SiH2I2 coadsorbed with a pre-existing acetylacetonate adlayer (2.6 acac per nm²) on a Co/Si-terminated CoSi(100) slab, 1.56 nm² cell, acac: acetylacetonate / rev-vdW-DF2 (remark: it may split as it lands) / minimum adsorbate–surface I–Co distance 2.58 Å / minimum adsorbate–surface Si–Co distance 2.21 Å / shortest Si(adsorbate)–Si(surface) bond length 2.74 Å / minimum adsorbate–surface H–Co distance 1.55 Å / max. I-Si bond length (adsorbate) 2.71 Å / max. Si-H bond length (adsorbate) 1.82 Å